DFT-HSE06 run on Ba3Sn2O7 (space group I4/mmm), Cl on O's site, site 4e at 0 0 0.31 finished: E(+/0) - E_VBM = 3.52 eV, donor ionization energy (+/0) = 0.02 eV
DFT-HSE06 run on 4H-SiC (space group P6_3mc, hexagonal), fluorine-phosphorus pair (F_C–P_C) (remark: F_C–P_C(+4) may not be converged) finished: binding energy E_b (p-type limit, E_F = E_v, isolated defects minus complex) = -1.16 eV
DFT-r2SCAN run on La5Si3O13 (space group P6_3/m, hexagonal) finished: energy above the convex hull = 49 meV atom⁻¹, cohesive energy = 6.86 eV/atom, D_calc = 5.47 g/cm3
DFT-r2SCAN run on (0 1 1)-oriented Li2CoGeS4 surface (space group Pc, monoclinic), terminated by a half layer of Li over S, from the bulk band edges finished: electron affinity χ = 4.37 eV
DFT-HSE06 run on (1 1 -2)-oriented CsTa(PO4)2 surface (space group C2/m, monoclinic), terminated by 2 O over O, from the bulk band edges finished: electron affinity χ = 3.96 eV
r²SCAN+rVV10 with HSE06 band edges run on CsGaSe3 (space group P21/c), Br on Se's site, site 4e at 0.5 0.67 0.69 (remark: further charges may be stable) finished: E(+/-) - E_VBM = 1.16 eV, E_CBM - E(+/-) = 1.57 eV
DFT-r2SCAN run on CaNbO4 (space group P-1), (100) surface, ending in O over O and Ca finished: E_surf = 0.92 J m-2
DFT-r2SCAN run on (10-11)-oriented CaMg2N2 surface (space group P-3m1, trigonal), terminated by Mg over N, from the bulk band edges finished: electron affinity χ = 0.43 eV
r²SCAN with HSE06 band edges run on Zr3SiO8 (space group I-42m), Al on Zr's site, site 4d at 0 0.5 0.25, in the growth that favours it most finished: E_form at the VBM (q = +1) = 1.77 eV, E_form at the VBM (q = 0) = 2.14 eV, E_form at the VBM (q = -1) = 3.03 eV
r²SCAN+rVV10 run on Sc3Sb2Te (space group Immm), (011) surface, ending in half a plane of Te over Sc finished: direction-averaged surface stress (tensile positive) = 0.2 N/m
DFT-r2SCAN run on ZnSeO3 (space group Pnma, orthorhombic), hole trapped by its own lattice distortion finished: polaron binding energy = 0.47 eV, E_t − E_v = 1.35 eV, lattice deformation energy = 0.88 eV, hopping energy barrier E_hop = 0.16 eV
DFT-r2SCAN run on Fe3Al2Si3 (space group P-1), (10-1) surface, ending in FeAl over Si finished: change in distance of the outermost Al atoms from the slab midplane on relaxation = 0.01 Å, change in distance of the outermost Fe atoms from the slab midplane on relaxation = -0.29 Å
DFT-r2SCAN run on (0 0 1)-oriented LaIrSiN surface (space group P4/nmm, tetragonal), terminated by N over La finished: vacuum work function = 2.24 eV
r²SCAN+rVV10 with HSE06 band edges run on Rb2YScTe4 (space group P2/m, monoclinic), magnesium at the scandium position (Mg_Sc) finished: acceptor ionization energy (0/-) = 0.04 eV, E_CBM - E(0/-) = 1.72 eV
r²SCAN with HSE06 band edges run on Zn4SeS3 (space group R3m, rhombohedral), nitrogen at the selenium position (N_Se) finished: acceptor ionization energy (0/-) = 0.13 eV, E_CBM - E(0/-) = 2.59 eV
DFT-HSE06 run on (1 1 -1)-oriented Zn2Si2AsP3 surface (space group C2, monoclinic), terminated by ZnP over SiP, from the bulk band edges finished: ionization energy = 5.72 eV
DFT-r2SCAN run on (10-10)-oriented stillwellite-type BaBAsO5 surface, terminated by O over O and BaAs finished: E_surf = 0.53 J m-2
DFT-r2SCAN run on HfZrO4 (space group Pc), Ga on Hf's site next to Ga on Hf's site, an ordered alloy (remark: some electrons of Ga_Hf–Ga_Hf(-4) may be the host's own) finished: E(2-/4-) - E_VBM = 4.47 eV
DFT-r2SCAN run on (1 0 3)-oriented Ca4In2N surface (space group I4_1/amd, tetragonal), terminated by Ca2In over Ca2InN finished: E_surf = 0.90 J m-2
r²SCAN with HSE06 band edges run on Ba2ZnO3 (space group C2/c, monoclinic), vacant oxygen site (Va_O), crystallographic site 4e, x/a = 0, y/b = 0.0, z/c = 0.25 (remark: further charges may be stable) finished: E(2+/+) - E_VBM = 2.19 eV, E_CBM - E(2+/+) = 2.22 eV, E(+/0) - E_VBM = 2.38 eV, donor ionization energy (+/0) = 2.03 eV
r²SCAN+rVV10 with HSE06 band edges run on Cd2TeSe (space group I-42d, tetragonal), samarium at the cadmium position (Sm_Cd), at the chemical potential limit most favorable to the defect finished: formation energy with the Fermi level at midgap = 1.04 eV
DD-RSH-CAM run on Cu2BeSiTe4 (space group I-42m), Ni on Cu's site finished: E(+/0) - E_VBM = 0.54 eV, donor ionization energy (+/0) = 0.40 eV
DFT-r2SCAN run on Ni (space group P63/mmc), (10-11) surface, ending in half a plane of Ni over Ni and Ni finished: sphere-integrated magnetisation of the outermost nickel atoms = 0.92 Bohr magnetons
DFT-HSE06 run on double perovskite Sr2YSbO6, nitrogen at the oxygen position (N_O), crystallographic site 4e, x/a = 0.27, y/b = 0.7, z/c = 0.04 finished: E(+/0) - E_VBM = 1.47 eV, donor ionization energy (+/0) = 4.30 eV, acceptor ionization energy (0/-) = 2.46 eV, E_CBM - E(0/-) = 3.31 eV